Computed values

At the DFT (r2SCAN) level, a vanadium-for-Al substitution in Rh2O3(II)-type Al₂O₃ (6.25% V doping) shows a net spin magnetization integrated over the cell of 2 μB and a maximum local spin moment of 1.600 μB.
According to HISS, a neutral Nb vacancy in NbNi2Sn in Fm-3m (32-atom cell) (remark: doubtful) has a mean density of states in a window of roughly ±0.4 eV centred on EF of 0.294 states/eV per atom.
According to DFT (r2SCAN), BeCdMg₄S₃Te₃ in Cm, #8 has a median optical transition energy of 6.042 eV and an energy relative to the composition-weighted average of Cd₅BeS₃Te₃ and Mg₅BeS₃Te₃ in their Cm forms of 12.37 meV/atom.
At the optPBE-vdW level, a neutral vacant W site (site 2 of 3) in HfN₂W₃ in P4mm, #99 (supercell size: 24 atoms) shows a mean density of states in a window of roughly ±0.4 eV centred on EF of 0.449 states/eV per atom.